DFT results

Crystal; Symmetry; Case; Method; Remark; Result
bare (001) surface of C54-TiSi2; -; "surface Ti atom (bonded to 8 Si, and to Cl and W of the adsorbate; level with the adsorbate-free surface's top heavy atom; one of 2 alike) beside reacted WCl6 (split into Cl3W (on Si and Ti) and 3 × Cl (on Ti)), 0.64 nm⁻² coverage"; r²SCAN on r²SCAN+rVV10 geometries; "the thin slab distorts; the surface is metastable, as it has a lower form; other products may be lower"; "ground-state Bader charge of Ti 1.35 e; final-state Bader charge of Ti, including the core-hole charge 0.94 e; max–min spread in initial-state Ti 2p3/2 chemical shifts among like atoms 0.07 eV"
(111)-oriented bixbyite In2O3 with a bare surface; -; "Ti atom (in Cl3Ti; bonded to 3 Cl, and to 3 O of the surface) of reacted TiCl4 (split into Cl3Ti (on In and O) and Cl (on In)), 0.56 nm⁻² coverage"; r²SCAN on r²SCAN+rVV10 geometries; other products may be lower; ground-state Bader charge of Ti 2.12 e
Pd2Si; P-62m; Ti substitutional on Si, most stable of the symmetry-inequivalent sites; r2SCAN; -; "Ti Bader charge 1.55 e; local magnetic moment on Ti 0 Bohr magnetons; trace of the relaxation volume tensor 4.8 Å³; minimum Ti-Pd distance 2.48 Å"